Crystal	Space group	System	Functional	Result
GaAl3Sc2N6	No. 8	-	PET-OMAD-S (machine-learned potential)	incompressibility 219 GPa
Sn2S3Se	No. 6	two-dimensional crystal, 3 layers	r²SCAN+rVV10	effective mass of electrons 0.37 m₀